Simulation summary

PBEsol gives orthorhombic Bi3YO4Se2 in Amm2, #38 a hole mass (harmonic mean over directions) of 0.500 m_e, a shear modulus (Hill average) of 36.93 GPa, a Young's modulus (Hill average) of 96.78 GPa, a highest zone-centre vibration of the computed cell of 520.3 cm⁻¹, an energy of mixing from Bi2O2Se and Y2O2Se in the I4/mmm structure of 7.113 meV/atom and a Poisson's ratio (Hill average) of 0.310.
r2SCAN predicts that orthorhombic ZrMnCu2S4 in Fmm2, #42 has a hole mass (harmonic mean over directions) of 1.566 m_e, a shear modulus (Hill average) of 16.68 GPa, a Young's modulus (Hill average) of 46.54 GPa, a largest spin moment on one atom of 4.261 μB, a Poisson's ratio (Hill average) of 0.395 and a longitudinal speed of sound in a polycrystal of 4.843 km/s.
r2SCAN-L gives tetragonal Sr4PBiO in I4mm, #107 (remark: doubtful) a hole mass (harmonic mean over directions) of 0.371 m_e.
r2SCAN predicts that Li4AgBr5 in R3m has a hole mass (harmonic mean over directions) of 1.358 m_e.
mTASK gives RbLiWO4 in I-4 (remark: doubtful) a hole mass (harmonic mean over directions) of 5.147 m_e.
vdW-DF2 predicts that trigonal SnSrSO6 in P312, #149 has a hole mass (harmonic mean over directions) of 4.520 m_e, a shear modulus (Hill average) of 46.89 GPa, a Young's modulus (Hill average) of 121.0 GPa, an elastic constant C11 of 213.9 GPa and an elastic constant C12 of 102.8 GPa.
rev-vdW-DF2 gives monoclinic WLuN3 in P2_1/m, #11 a hole mass (harmonic mean over directions) of 0.690 m_e.
r2SCAN gives cubic K3SeO4H in P-43m, #215 a hole mass (harmonic mean over directions) of 1.870 m_e.
PBEsol predicts that tetragonal AlCa2NaS4 in I-42m, #121 has a hole mass (harmonic mean over directions) of 1.722 m_e.
PBEsol gives rhombohedral Rh2ZrHfAs2 in R3m, #160 a hole mass (harmonic mean over directions) of 0.321 m_e, a shear modulus (Hill average) of 62.37 GPa, a Young's modulus (Hill average) of 166.2 GPa, an elastic constant C11 of 255.6 GPa and an elastic constant C12 of 124.3 GPa.
r2SCAN gives monoclinic Ca2Ba2Li4SbAs3 in Cm, #8 a hole mass (harmonic mean over directions) of 0.228 m_e, a highest zone-centre vibration of the computed cell of 412.3 cm⁻¹ and an energy of mixing from Li2BaCaAs2 and Li2BaCaSb2 in the P-3m1 structure of 11.69 meV/atom.
MN15-L predicts that Ca4SeTe3 in Cmmm has a hole mass (harmonic mean over directions) of 0.417 m_e.
r2SCAN+rVV10 gives orthorhombic Au2Rb2SeS3 in Amm2, #38 (remark: doubtful) a hole mass (harmonic mean over directions) of 0.983 m_e.
r2SCAN gives tetragonal PbMgP2 in I-42d, #122 a hole mass (harmonic mean over directions) of 0.214 m_e, a shear modulus (Hill average) of 25.27 GPa, a Young's modulus (Hill average) of 65.71 GPa, an elastic constant C11 of 74.82 GPa and an elastic constant C12 of 44.39 GPa.
r2SCAN+D4 predicts that AgAl2Se3I in Cm has a hole mass (harmonic mean over directions) of 1.078 m_e.
r2SCAN+D3(BJ)-ATM gives monoclinic BiLaCa2O6 in C2/m, #12 a hole mass (harmonic mean over directions) of 1.551 m_e.
PBEsol predicts that tetragonal MgSrS2 in P4/mmm, #123 has a hole mass (harmonic mean over directions) of 0.430 m_e, a shear modulus (Hill average) of 38.87 GPa, a Young's modulus (Hill average) of 96.25 GPa, an elastic constant C11 of 110.6 GPa and an elastic constant C12 of 48.26 GPa.
HLE17 gives monoclinic Ti2SnS6 in C2/m, #12 (remark: doubtful) a hole mass (harmonic mean over directions) of 0.660 m_e.
BEEF-vdW predicts that tetragonal In2BaSe4 in I422, #97 has a hole mass (harmonic mean over directions) of 1.001 m_e, a shear modulus (Hill average) of 13.36 GPa, a Young's modulus (Hill average) of 33.50 GPa, an elastic constant C11 of 35.21 GPa, an elastic constant C12 of 13.44 GPa and an elastic constant C13 of 11.66 GPa.
r2SCAN gives triclinic RuSn4P4 in P1, #1 a hole mass (harmonic mean over directions) of 0.992 m_e and a highest zone-centre vibration of the computed cell of 361.0 cm⁻¹.
LDA predicts that trigonal BiBaAsO6 in P312, #149 (remark: doubtful) has a hole mass (harmonic mean over directions) of 4.641 m_e.
LDA gives monoclinic NaSbOCl4 in C2/m, #12 (remark: doubtful) a hole mass (harmonic mean over directions) of 1.442 m_e.
HSE06 predicts that PbSn2ZnSe2S2 in Cm has a hole mass (harmonic mean over directions) of 0.354 m_e, a highest zone-centre vibration of the computed cell of 265.1 cm⁻¹ and an energy of mixing from PbSn2ZnS4 and PbSn2ZnSe4 in the Cm structure of 6.084 meV/atom.
LDA gives TiRuAl2 in F-43m a hole mass (harmonic mean over directions) of 0.603 m_e.
r2SCAN+D3(BJ)-ATM gives rhombohedral TiZnY2O6 in R-3, #148 a hole mass (harmonic mean over directions) of 1.042 m_e.
HSE06 gives Sr2ZrPbO6 in Pm (remark: doubtful) a hole mass (harmonic mean over directions) of 1.849 m_e.
TASK gives monoclinic ZnMgNa2STe2 in Cm, #8 (remark: doubtful) a hole mass (harmonic mean over directions) of 0.596 m_e.
LDA predicts that orthorhombic ordered Cs0.5Rb0.5O in C222_1, #20 has a hole mass (harmonic mean over directions) of 4.772 m_e.
PBEsol gives triclinic Ga2MnS2Se2 in P1, #1 a hole mass (harmonic mean over directions) of 0.424 m_e, a shear modulus (Hill average) of 21.45 GPa, a Young's modulus (Hill average) of 54.53 GPa, a largest spin moment on one atom of 4.102 μB, a Poisson's ratio (Hill average) of 0.271 and a longitudinal speed of sound in a polycrystal of 3.948 km/s.
r2SCAN+rVV10 gives orthorhombic ZnSbI in Cmcm, #63 a hole mass (harmonic mean over directions) of 0.257 m_e.
PBEsol gives monoclinic Ag2La2Sr2Se5S in C2/m, #12 a hole mass (harmonic mean over directions) of 0.352 m_e, a shear modulus (Hill average) of 23.19 GPa, a Young's modulus (Hill average) of 59.97 GPa, a highest zone-centre vibration of the computed cell of 241.7 cm⁻¹, an energy of mixing from SrLaAgSe3 and SrLaAgS3 in the C2/m structure of 7.622 meV/atom and a Poisson's ratio (Hill average) of 0.293.
r2SCAN+D3(BJ) gives tetragonal Cs2TeO4 in I4/mmm, #139 a hole mass (harmonic mean over directions) of 1.705 m_e.